Computed values

CsKAuAs (Ama2) was studied in r2SCAN (remark: doubtful), where its harmonic mean of the directional hole effective masses equals 2.952 mₑ.